First-principles data

compound, symmetry, system, theory, remark, result
gas-phase reaction WOCl4(NCMe) → WOCl4 + MeCN, -, NCMe: acetonitrile, a collision-limit estimate on ωB97M(2)//PBE0-D3(BJ), not checked against measurements, "maximum possible log10 k∞ at 200 °C, k∞ in s⁻¹ 9.8; maximum possible log10 k∞ at 300 °C, k∞ in s⁻¹ 11.2; maximum possible log10 k∞ at 400 °C, k∞ in s⁻¹ 12.1"
intermediate in the aqueous cleavage of the Si-H bond of Si(SiH3)3-H (a cluster model of silicon) by OH⁻, -, "no further explicit waters, etchant at 1 mol/L, associative path; at this point: adduct", B3LYP-D4/C-PCM, -, Si–H distance to the leaving group 1.487 Å; new Si–O bond length 1.750 Å; angle between the newly bound group and the leaving group at the reaction center 94 degrees
the aqueous oxidation of the Si-C bond of Si(OH)2F-CH2SiH3 (a cluster model of SiC or SiCO) by HO2⁻, -, "3 further explicit waters, etchant at 1 mol/L, multistep oxidation", ωB97M-V/SMD//B3LYP-D4, "this method missed its lab check; probably too high, as this functional overestimates saddles with a long O-O bond", "relative free energy of the second TS (reference: separated reactants), C–O bond forming as the Si–C and O–O bonds break, with transfer of H, 25 °C 110.4 kJ mol⁻¹"
amorphous In-Ga-Zn-O (In:Ga:Zn = 2:1:3), -, "O atom (neighbours Zn at 1.83 Å (which has 4 O), Zn at 1.87 Å (4 O), In at 2.08 Å (5 O)), sample 7, generated by quenching, no defect introduced, smeared by 1 eV, energy axis anchored to the peak position measured for ZnO", r2SCAN with half a core hole, such values missed their lab check; a learned potential made the glass, "onset energy of the oxygen K-edge NEXAFS spectrum at the 0.25 Mb level 531.64 eV; intensity-weighted mean energy of the O K-edge absorption (528–548 eV) 539.03 eV; O K-edge XAS peak position (1st of 4 peaks) 533.9 eV; O K-edge absorption peak energy (2nd of 4 peaks) 537.1 eV; position of the 3rd of 4 oxygen K-edge X-ray absorption peaks 540.1 eV; E_peak (O K-edge XAS, peak 4 of 4) 543.6 eV"
Al on Si's site with added H near the interface of nitrided SiO2 on the polar faces of 4H-SiC, -, "nitrided SiO2/4H-SiC interface 1 (Si face, (0001)), 5.8 Å into the 4H-SiC", DFT-HSE06, one site in one model; one charge is only metastable; this method missed its lab check, "Et − Ev (0/-1), 4H-SiC 3.49 eV"
α-quartz SiO2, -, "Sn_{Si}-O_{i} complex, ground-state configuration in each charge state", DD-r2SCAN, the supercell may bias an open shell's anisotropy; not checked against measurements, "lowest eigenvalue of the elastic dipole tensor in charge state +2, with the Fermi level at the VBM (positive for lattice expansion) -1.5 eV; middle eigenvalue of the elastic dipole tensor, charge state +2, EF at the valence band maximum (positive for lattice expansion) 5.5 eV; elastic dipole tensor, max. principal value (q = +2, EF at VBM, > 0 for expansion) 8.5 eV"
Si diffusion along the coincidence interface of Rh(111) with O-terminated α-quartz SiO2(0001), -, "13:4 surface unit cells, twist angle 13.9°, in-plane strain in SiO2 of -1.5% and -1.5%", DFT-r2SCAN, this method missed its lab check; an idealized interface, "vacancy-mediated migration barrier of substitutional Si on Rh sites along [-101], as an Si–vacancy pair 1.74 eV; vacancy-mediated migration barrier of substitutional Si on Rh sites along [1-21], as an Si–vacancy pair 1.74 eV"
"In2O3:Hf (Ia-3, [Hf] = 4.8×10²⁰ cm⁻³, 1.56% of In sites)", -, "neutral dopant in a periodic supercell, site coordinated by 6 O, undoped r2SCAN lattice parameters, site symmetry 2, without SOC", TASK on r2SCAN geometries, "not checked against measurements; another form is close in energy, and other methods may prefer it", doping-induced shift of the lowest sublevel of the split valence band edge -0.163 eV; spectral weight (SW) of the lowest of the levels split from the top of the valence band 11 %; energy of the second-lowest VBM-derived level in the doped crystal relative to the undoped VBM -0.010 eV; spectral weight w of the second-lowest-lying state split from the VB edge 86 %
[Cr(CH3N5)2(OH)2(H2O)2]+ in aqueous media, -, "octahedral, quartet, ligand bound by 2 ring N, protonated at ring N ×2; ligand, in any protonation state: 5-aminotetrazolate", ωB97M-V/SMD//B3LYP-D4 with no outer waters, -, IAO charge on Cr 1.45 e; mean intrinsic atomic orbital charge per 5-aminotetrazolate ligand 0.20 e; mean net charge per inner-sphere water molecule in the intrinsic atomic orbital basis 0.14 e; mean partial charge per coordinated hydroxide in the intrinsic atomic orbital basis -0.56 e; IAO charge on the most positive H 0.438 e; spin population on Cr 2.91
gas-phase dissociative electron attachment e⁻ + RuH(iPr-amd)(CO)2 → RuH(CO)2⁻ + iPr-amd, -, "iPr-amd: N,N'-diisopropylacetamidinato", ωB97M-V//ωB97X-D3(BJ), not checked against measurements, "Eth (thermochemical, 0 K) 2.62 eV"
bare C54-TiSi2(001), -, "surface Ti atom (bonded to H and 8 Si, and to Si of the adsorbate; 0.1 Å above the adsorbate-free surface's top heavy atom) beside intact adsorbed SiH3(NiPr2), coverage 0.64 per nm²", RPBE ΔSCF on r2SCAN+rVV10 geometries, "its lab check passed, but had no case like this; the thin slab distorts; the surface is metastable, as it has a lower form; a bond of the surface opens", XPS chemical shift of Ti 2p3/2 from the substrate component 0.46 eV
otherwise clean InN(11-20), -, "reaction H2O(g) + H* → OH* + H2(g) (exchange with a surface group; the molecule's H atom bonds to the surface group's H atom, and the rest of the molecule stays on the surface) at a surface In atom, 1.40 nm² cell", HSE06-D3(BJ)//r2SCAN+rVV10, not checked against measurements; a higher saddle may lie on the way; the barrier may be largely the molecule's release from another site; the saddle covers only part of the step, "activation barrier relative to the adsorbed state 1.61 eV; energy of the transition state above the separated reactants 0.15 eV; energy barrier of the reverse surface reaction, from adsorbed products 0.00 eV; overall kinetic barrier for reaction and desorption (largest cumulative climb between any state and a later one) 1.78 eV"
amorphous In-Ga-Zn-O (In:Ga:Zn = 2:1:1), -, "O atom (neighbours Ga at 2.03 Å (which has 5 O), In at 2.11 Å (5 O), In at 2.14 Å (5 O), In at 2.24 Å (4 O); 2.49 Å from the defect) at an O vacancy holding one H (charge +1; as H on metal; the missing O was bonded to 3 In; nearest metals In at 1.9 Å, In at 2.1 Å, In at 2.3 Å, In at 3.1 Å and Ga at 3.3 Å)", HSE06 ΔSCF on r2SCAN geometries, "not checked against measurements; a learned potential made the glass; without the cell's charged background, about 0.2 eV higher per unit of positive charge", O 1s BE shift vs. mean O BE of the defect-free film 0.35 eV
a-InZnO (In:Zn = 5:1), -, "O atom (bonded to 4 In; 3.94 Å from the defect) at an O vacancy (charge +2; the missing O was bonded to 2 In and 2 Zn; nearest metals Zn at 2.3 Å, In at 2.4 Å, In at 2.4 Å, Zn at 2.7 Å and In at 3.8 Å)", DFT-r2SCAN, such values missed their lab check; a learned potential made the glass, C_Q (e²qQ/h) of ¹⁷O 2.51 MHz; η (EFG) 0.66
reaction Al(hfac)(CH3)* → Al(hfac)* + CH3* on Al/Cu-terminated θ-CuAl2(101), -, hfac: hexafluoroacetylacetonate, optB88-vdW//rev-vdW-DF2, the same calculation in rev-vdW-DF2 missed its lab check, transition-state energy relative to the adsorbed reactant 0.95 eV
h-BN, -, "Be_{B}-Si_{B} complex, defect charge +1, spin quantum number S = 1/2, quasi-C1 symmetry, lattice fixed at experiment", DD-PBE0 on HSE06 geometries, -, summed spin population Σρ(B) -0.06 electrons; summed spin population Σρ(Be) 0.00 electrons; summed spin population Σρ(N) 1.06 electrons; summed spin population Σρ(Si) 0.00 electrons
Nb4N3, "I4/mmm, #139", "point defect Ta_{Nb}, lowest-energy inequivalent site", RPBE on r2SCAN geometries, not checked against measurements, "Ta impurity formation energy, referenced to bulk Ta and bulk Nb 0.09 eV"
Ir(CH2CHCH2)(CO)3 on Ir(111) with 5.6 preadsorbed NH per nm², -, slab area 1.61 × 10⁻¹⁴ cm² per cell, rev-vdW-DF2, "a bond is so stretched that an adsorbate may be little more than its pieces; a ligand is bound by another atom than usual; the layer rearranges into a higher form than its reference, and a lower one may exist; an adsorbed state may be short-lived; the layer has a lower arrangement that the search missed; the search may have missed a lower arrangement of the layer", adsorbate net charge from Bader charge analysis -0.69 e; work function shift upon adsorption 0.26 eV; largest harmonic frequency of the adsorbed species 3138 cm^-1
zinc-blende GaP, "F-43m, #216", "O_{P}-Zn_{Ga} complex, ground-state configuration in each charge state", DFT-HSE06, the pair may not be bound; not checked against measurements, "trace of the relaxation volume tensor for q = -2, EF at the VBM -13.9 Å^3; charge-state -2 relaxation volume, Fermi level pinned to the conduction band edge -7.6 Å^3; lower bound over defect orientations of the formation energy change per unit tensile biaxial strain in the (001) plane, charge -2, Fermi level at VBM 35 meV/%; upper bound over defect orientations of the formation energy change per unit tensile biaxial strain in the (001) plane, charge -2, Fermi level at VBM 171 meV/%; lowest slope of formation energy vs. tensile strain among defect orientations, uniaxial stress along [110], charge -2, Fermi level at the valence band maximum -49 meV/%; upper limit over orientations of the formation energy vs. tensile strain slope, uniaxial stress along [110], charge -2, Fermi energy at the valence band edge 86 meV/%"
shorted metal-ferroelectric-metal structure of Pca2_1 Hf0.5Zr0.5O2(001) with N-terminated TiN(111) as top and bottom electrodes, -, "single-domain ordered alloy with 8 cation layers, abrupt contacts to rock-salt TiN strained to the film's lattice, zero of polarization at cubic fluorite, polarized toward the top contact, where 1/2 H is added per outermost cation", r2SCAN+rVV10, not checked against measurements; an electrode reconstructed, "Pz(mid-film structure) − Pz(cubic fluorite) at zero field 66.4 μC/cm²; dielectric displacement at the film centre 69.8 μC/cm²; mid-film strain along the film normal, referenced to bulk with identical in-plane lattice constants -0.7 %"
clean GaAs(001)(2×4)-β2, -, "reaction Si2H6(g) → SiH3* + SiH3* (dissociative adsorption) at the two atoms of one dimer (bare As and bare As), outermost-layer dimer, 2.55 nm² slab cell", transition-state theory on HSE06-D3(BJ)//r2SCAN+rVV10, r2SCAN+rVV10 missed its lab check on barriers, "log rate (base 10, s⁻¹ per free site) with the gas at 1 Torr as the initial state, at 400 °C -8.8; log rate (base 10, s⁻¹ per free site) with the gas at 1 Torr as the initial state, at 550 °C -6.7; log rate (base 10, s⁻¹ per free site) with the gas at 1 Torr as the initial state, at 700 °C -5.2; log10 k_ads→TS (k in s⁻¹) at 400 °C -3.8; log10 k_ads→TS (k in s⁻¹) at 550 °C -0.9; log10 k_ads→TS (k in s⁻¹) at 700 °C 1.2"
an antiparallel bilayer of MgBr2 on GaSe midway between AbbA BaC and AbbA CbA stacking, -, "sites lettered from the bottom, anions in capitals, strained to a common lattice", HSE06-D3(BJ) on r2SCAN+rVV10 geometries, "not checked against measurements; sensitive to the layer spacing, which this method didn't relax", E − E(AbbA BaC) 14.60 meV per unit cell
3C-SiC(001)-2×1 with the rest of the surface covered by H, -, "reaction SiH2Cl* + H* → SiH2* + HCl(g) (elimination from an adsorbed fragment; the group's Cl leaves with the other site's H, and its Si atom bonds to that site) at the two atoms of one dimer (Si-SiH2Cl and Si-H), slab model with a 1.52 nm² lateral cell", RPBE//r2SCAN+rVV10, not checked against measurements; other bonds change too, reaction energy to the separated products 2.23 eV; energy of reaction to the adsorbed products (desorption not included) 2.26 eV; energy cost of desorbing the gaseous product from the surface -0.03 eV
ZrSi2, "Cmcm, #63", "isolated 1.1 nm thick (001) slab, 6-atomic-layer film with current flowing along [100] at 300 K", PBEsol on rescaled r2SCAN geometries, not checked against measurements, Sharvin conductance per unit width with EF shifted by -0.2 eV 6.12 G₀/nm; Sharvin conductance per unit width with EF shifted by -0.1 eV 5.86 G₀/nm; Sharvin conductance per unit width with EF shifted by +0.1 eV 5.15 G₀/nm; Sharvin conductance per unit width with EF shifted by +0.2 eV 4.27 G₀/nm
corundum (Al2O3), -, "Ge_{Al}-Zn_{Al} complex, charge +1, spin 1/2, about C1 symmetry, nucleus: O with 3 Al at 1.87 to 1.94 Å and 1 Zn at 2.08 Å, 2.58 Å from the atom with the most spin", DD-PBE0 on HSE06 geometries, -, a_iso(¹⁷O) -32.8 MHz; anisotropic part b of the ¹⁷O hyperfine interaction (A∥ = a_iso + 2b) -38.1 MHz; nuclear quadrupole coupling constant of ¹⁷O -4.18 MHz; Voronoi atomic spin population ρ 0.225 electrons
"W(CO)6 adsorbed on aminated monoclinic HfO2(001), with 3.8 bridging NH2 and 3.8 bridging OH per nm²", -, "coverage 0.95 per nm², reacted: WC6H2NO6 (with NH2 from the surface, on Hf)", RPBE-D3//r2SCAN+rVV10, "not checked against measurements; the surface is metastable, as it has a lower form; other products may be lower", adsorption energy of the reacted state relative to the gas-phase molecule (negative if exothermic) -0.49 eV
AlF3/α-AlF3(01-12) with one AlF3 unit added, -, "ligand transfer F* + AlCl(CH3)2 → CH3* + AlFCl(CH3), which hands CH3 to the added Al atom (originally bonded to 5 F), periodic surface cell, 1.92 nm² in area", RPBE//r2SCAN+rVV10, r2SCAN+rVV10 missed its lab check on barriers; a higher saddle may lie on the way; a more strongly bound state lies off this path; the barrier may be largely the molecule's release from another site, "overall barrier height with desorption, max(Ej − Ei) for state j after state i 1.35 eV"
HfN, "Fm-3m, #225", under [111] uniaxial tensile stress, DFT-r2SCAN, past the first instability in r2SCAN, true tensile stress at 35% strain 94.3 GPa; true tensile stress at 37.5% strain 97.3 GPa; true tensile stress at 40% strain 99.1 GPa; true tensile stress at 42.5% strain 100.1 GPa; true tensile stress at 45% strain 99.9 GPa; true tensile stress at 47.5% strain 98.8 GPa
c-In2O3, -, "point defect Tc_{In}, charge +3, spin 1/2, on the In site with 6 O at a mean 2.19 Å, about C2 symmetry, nucleus: In with 6 O at 2.10 to 2.34 Å, 3.4 Å from the atom with the most spin, mean of 2 alike", DD-PBE0 on HSE06 geometries, the isotropic part lacks core polarization, A_iso(¹¹⁵In) 95.2 MHz; axial hyperfine parameter b for indium-115 (with A∥ = a + 2b) 5.64 MHz
amorphous In-Ga-Zn-O (In:Ga:Zn = 3:1:2), -, "O atom (bonded to 3 In and 1 Zn; to 2 In, 1 Ga and 1 Zn without the defect; 3.72 Å from the defect) at interstitial H (charge +1; as a hydroxyl; nearest metals Zn at 2.4 Å, Zn at 2.5 Å, Zn at 2.7 Å, Zn at 2.8 Å and Ga at 3.1 Å)", DFT-r2SCAN, such values missed their lab check; a learned potential made the glass, C_Q (e²qQ/h) of ¹⁷O 3.37 MHz; η (EFG) 0.55
a regular In-O bond near the interface of Al2O3 on cation-terminated In0.5Ga0.5As(001), -, "0.5 Å into the amorphous Al2O3 from interface 1, the upper cation-terminated (001) face of In0.5Ga0.5As against Al2O3, total charge 0, reaction: among the atoms of In-O + HF, a step that breaks In-O and F-H and forms O-H", DFT-HSE06, one path at one site in one model; not checked against measurements, "reaction energy, ΔE -1.10 eV"
bilayer of GaSe-type GaInS2 (S-Ga-In-S from the bottom) on GaSe sliding from AbbA BaaB to AbbA CbbC stacking, -, "sites labeled bottom to top, uppercase for anions and lowercase for cations, strained to the same lattice parameter", rev-vdW-DF2, not checked against measurements; sensitive to the choice of valence shells, interlayer binding energy (in AbbA CbbC stacking) 15.70 meV/Å²; energy barrier for layer sliding from AbbA CbbC stacking 17.44 meV per unit cell; sliding barrier per area (out of AbbA CbbC stacking) 1.425 meV/Å²; sliding barrier per unit cell out of AbbA BaaB stacking 13.14 meV per unit cell; peak interlayer shear stress (out of AbbA CbbC stacking) 330 MPa